Calculated properties

* ZrMoN2 in P-6m2: DFT (r2SCAN) electronic DOS in a window of about ±0.4 eV centered on the Fermi energy 0.386 states/eV per atom
* Ba2GaSe in P2_1/m: OFR2 electronic DOS in a window of about ±0.4 eV centered on the Fermi energy 0.601 states/eV per atom
* Ti3WZn2 in P4/mmm, Au substitutional on Zn (AuZn), 1 in 8: HSEsol electronic DOS in a window of about ±0.4 eV centered on the Fermi energy 0.599 states/eV per atom
* Nb2Pt3S6Se4 in P3m1, Ta substituting for Nb (next to 6 S), 1 in 6: optB88-vdW electronic DOS in a window of about ±0.4 eV centered on the Fermi energy 0.324 states/eV per atom
* NiGa5 in I4/mcm, Au substitutional on Ni (AuNi), 1 in 4: HISS (remark: doubtful) electronic DOS in a window of about ±0.4 eV centered on the Fermi energy 0.170 states/eV per atom
* CsCl-type MnPd, Cd substitutional on Pd (CdPd), 1 in 16: DFT (PBEsol) (remark: not the ground state) electronic DOS in a window of about ±0.4 eV centered on the Fermi energy 0.586 states/eV per atom, spin polarization near E_F -44.70 %, net spin magnetisation per cell 69.73 μB, maximum spin magnetic moment on a single atom 3.973 μB
* Ta2GaC MAX phase in P6_3/mmc, Si substitutional on C (SiC), 1 in 8: optB88-vdW electronic DOS in a window of about ±0.4 eV centered on the Fermi energy 0.409 states/eV per atom
* HfRhP in P31m, neutral Hf-on-Rh antisite (HfRh), 27-atom cell: HSE03 electronic DOS in a window of about ±0.4 eV centered on the Fermi energy 0.364 states/eV per atom